{"compound": "TiWV2C4", "space_group": "C2/m", "method": "r2SCAN+D3(BJ)", "ΔHf [eV/atom]": -0.57}
{"compound": "C4H3F2N", "space_group": "Pbca", "system": "at p = 1 GPa", "method": "DFT-LDA", "electron effective mass m* [mₑ]": 0.58}
{"compound": "NiWAs2", "space_group": "P63/mmc", "method": "r2SCAN+rVV10", "ΔHf [eV/atom]": -0.16}
{"compound": "C3H8ClNO4", "space_group": "P21/c", "system": "at p = 4 GPa", "method": "DFT-LDA", "calculated lowest direct bandgap [eV]": 6.853}
{"compound": "Ac2HfN2S2", "space_group": "I4/mmm", "system": "+3% strain applied along the [001] axis", "method": "HSE06 hybrid DFT", "unit-cell parameter a [angstrom]": 4.282, "c-axis lattice parameter [angstrom]": 15.58, "mass density [g/cm³]": 8.428, "mean distance to the closest neighbouring atom [angstrom]": 2.485, "shortest bond length from S to its first coordination sphere [angstrom]": 2.664, "d_max from S to its first coordination shell [angstrom]": 2.664}
{"compound": "Rb2MoOCl5", "space_group": "I4mm", "system": "constrained to the K2MoOCl5 lattice", "method": "HLE17", "magnetic moment [μB per atom]": 0.11}
{"compound": "Co3Pt4Cu5", "space_group": "P3m1", "method": "HSE12s", "remark": "doubtful: the cell isn't fully relaxed", "calculated bandgap [eV]": 0.00}
{"compound": "ordered HgS0.5Te0.5", "space_group": "Pmc21", "system": "constrained to the Cd2STe lattice", "method": "PET-OMat-S (machine-learned potential)", "G_VRH [GPa]": 9.62, "Young's modulus (Voigt–Reuss–Hill average) [GPa]": 26.93, "Poisson's ratio (Hill)": 0.400, "longitudinal sound speed in the polycrystalline material [km s⁻¹]": 2.766, "vt (polycrystal) [km s⁻¹]": 1.131, "Debye temperature derived from elastic moduli [K]": 121.4}
{"compound": "MoVS2Se2", "space_group": "P-6m2", "method": "HSEsol", "magnetic moment [μB per atom]": 0.17}
{"compound": "Al5SiS4", "space_group": "I4/m", "method": "HSEsol", "calculated bandgap [eV]": 0.00}
{"compound": "NpBr3", "space_group": "P63/m", "system": "+2.4% biaxial strain in the (0001) plane, other dimensions held", "method": "r2SCAN meta-GGA", "maximum local spin moment [Bohr magnetons]": 3.980, "strain energy [meV/atom]": 5.682, "average in-plane stress (σxx + σyy)/2 (tensile > 0) [GPa]": 1.274}
{"compound": "A15 Cr3Ru", "method": "DFT-LDA", "remark": "doubtful: the average over energy may be far from the value at the Fermi level itself, and can even change the other way", "DOS within ~0.2 eV of EF [states/eV per atom]": 1.458}
{"compound": "C10H6Te2", "space_group": "P-1", "system": "at p = 0.5 GPa", "method": "r2SCAN+D3(BJ)-ATM", "electron effective mass m* [mₑ]": 1.55}
{"compound": "ScGa3Al3N7", "space_group": "Cm", "system": "uniaxial strain ∥ [010]: -4.5%, transverse dimensions constant", "method": "DFT (PBEsol)", "hole conductivity effective mass (directional harmonic mean) [mₑ]": 0.960, "strain energy [meV/atom]": 27.37, "axial stress under uniaxial loading (tensile positive) [GPa]": -17.54}
{"compound": "Cu9Zn2", "space_group": "C2/m", "method": "DFT (PBEsol)", "volume per atom [Å³ per atom]": 11.7}
{"compound": "HfZr5GaSb2", "space_group": "Amm2", "system": "-3% biaxial strain in the (001) plane, other dimensions held", "method": "r2SCAN meta-GGA", "DOS within ~0.2 eV of EF [states/eV per atom]": 0.306, "strain energy [meV/atom]": 35.84, "average in-plane stress (σxx + σyy)/2 (tensile > 0) [GPa]": -9.394}